{"formula": "monoclinic La4Zn4Mg3In", "sg": "Pm", "xc": "r²SCAN", "average distance from the Mg site to its first coordination shell [angstrom]": 3.179}
{"formula": "monoclinic PbMgSSe", "sg": "Cm", "xc": "PBEsol", "average distance from the Mg site to its first coordination shell [angstrom]": 2.685}